{"formula": "RbCrS2O8", "sg": "P-3, #147", "xc": "r²SCAN+U", "effective DOS Nv (T = 300 K) [cm^-3]": 1.3e+21, "splitting between the top valence band and the next same-spin band [eV]": 0.16, "energy offset to the valence-band maximum of the other spin channel [eV]": 0.72}
{"formula": "UTlNaCl6", "sg": "P-31c, #163", "xc": "r²SCAN+U", "effective DOS Nv (T = 300 K) [cm^-3]": 4.3e+20, "splitting between the top valence band and the next same-spin band [eV]": 0.00, "energy offset to the valence-band maximum of the other spin channel [eV]": 0.76}